| Crystal | Case | Functional | Remark | Result |
|---|---|---|---|---|
| initially clean TiN(100) after adsorption of 8.4 Cl atoms per nm² | simulation cell with a 0.71 nm² cross-section parallel to the surface | r2SCAN+rVV10 | - | initial-state mean Bader charge of the surface titanium atoms that go on to bond 1 added Cl 1.84 e; post-modification mean Bader charge of surface Ti bound to 1 added Cl 2.00 e; d_bb(Ti–N), mean over intact back bonds, before modification, surface Ti bonded to 1 added Cl 2.092 Å; average length of the unbroken Ti–N back bonds after surface modification, for surface Ti atoms with 1 added Cl attached 2.159 Å |
| Mo(110) + 7.2 F/nm² (adsorbed on the bare surface) | simulation cell with a 0.84 nm² cross-section parallel to the surface | r2SCAN+rVV10 | - | initial-state mean Bader charge of the surface molybdenum atoms that go on to bond 1 added F -0.07 e; post-modification mean Bader charge of surface Mo bound to 1 added F 0.22 e; mean interatomic distance, prior to modification, along the Mo–Mo back bonds that stay intact, for surface Mo binding 1 added F 2.695 Å; mean Mo–Mo back-bond length after modification, intact back bonds of surface Mo bonded to 1 added F 2.700 Å |
| reconstructed fluorinated wurtzite ZnO(10-10) surface bearing F, after adsorption of 4.5 HF molecules per nm² | simulation cell with a 1.34 nm² cross-section parallel to the surface | r2SCAN+rVV10 | a rebuilt layer, which a real surface needn't reach | mean Bader charge before the modification, lifted surface O bonded to 1 H of the added atoms -1.27 e; mean Bader charge after the modification, lifted surface O bonded to 1 H of the added atoms -1.25 e |
| a-HfO2 (initially 6.7 OH/nm²) with 1.7 OH/nm² replaced by Br | simulation cell with a 1.20 nm² cross-section parallel to the surface | r2SCAN+rVV10 | a rebuilt layer, which a real surface needn't reach; one patch of a glass that a learned potential made | initial-state mean Bader charge of the surface hafnium atoms that go on to bond 1 added Br 2.71 e; post-modification mean Bader charge of surface Hf bound to 1 added Br 2.67 e; d_bb(Hf–O), mean over intact back bonds, before modification, surface Hf bonded to 1 added Br 2.123 Å; average length of the unbroken Hf–O back bonds after surface modification, for surface Hf atoms with 1 added Br attached 2.170 Å |